First-principles data

gaseous InMe2(OSiH3), name: dimethyl(siloxo)indium; binary-encounter-Bethe (BEB) theory on Hartree-Fock orbitals with an ωB97M-V threshold (remark: not checked against measurements); maximum total electron ionization cross section σ_max 15.1 Å²; electron energy E_max at peak ionization cross section 76 eV
gaseous Co(SiCl3)(CO), name: carbonyl(trichlorosilyl)cobalt; binary-encounter-Bethe (BEB) theory on Hartree-Fock orbitals with an ωB97M-V threshold (remark: not checked against measurements; its ionization threshold is unsure; Hartree-Fock's electronic state may differ from DFT's); maximum total electron ionization cross section σ_max 17.5 Å²; electron energy E_max at peak ionization cross section 77 eV